When a two-dimensional crystal of GeBi₂S₂Te₂ (uniaxially strained in-plane by +3.2%, normal to a shortest lattice vector, remaining dimensions unchanged) is calculated with GGA-PBEsol, the lowest zone-center optical phonon frequency (negative if imaginary) is 35.94 cm-1.

When CaLa2Se4 (I-42d) is calculated with PET-MAD-S 1.6 (machine-learned potential), the lowest zone-center optical phonon frequency (negative if imaginary) is 68.32 cm-1.

When GeSi₂ (#12) (-3% (001) biaxial strain) is calculated with Tersoff (force field), the lowest zone-center optical phonon frequency (negative if imaginary) is 152.8 cm-1.

We ran GGA-PBE on Ba₂CsAsBr₂ (#187) (+0.75% (0001) biaxial strain) and found that its lowest zone-center optical phonon frequency (negative if imaginary) is 27.45 cm-1.

When Ti₂SiO₂ (#119) is calculated with PBE+D3(BJ), the lowest zone-center optical phonon frequency (negative if imaginary) is -75.21 cm-1.

When ordered Cd₀.₅Zn₀.₅Te (#156) is calculated with MACE-MPA-0 (machine-learned potential), the lowest zone-center optical phonon frequency (negative if imaginary) is 34.29 cm-1.

When zinc-blende gallium(III) arsenide (+3% equibiaxial strain in (001), other strain components zero) is calculated with optB88-vdW, the lowest zone-center optical phonon frequency (negative if imaginary) is 233.2 cm-1.

We ran GGA-PBE on Rb2ClBr (P4/mmm) (+1.5% biaxial strain in the (001) plane) and found that its lowest zone-center optical phonon frequency (negative if imaginary) is 34.10 cm-1, its mean clamped-ion dielectric constant is 2.669, its isotropically averaged refractive index n(λ → ∞) is 1.634 and its ne − no is -0.009.